Computed values

compound	space group	theory	elastic constant C44 [GPa]	Poisson's ratio (Hill average)	longitudinal speed of sound in a polycrystal [km/s]	transverse speed of sound in a polycrystal [km/s]	elastic Debye temperature [K]
NaGaSi	P63/mmc, No. 194	PET-MAD-S 1.6 (machine-learned potential)	13.33	0.219	5.117	3.070	359.8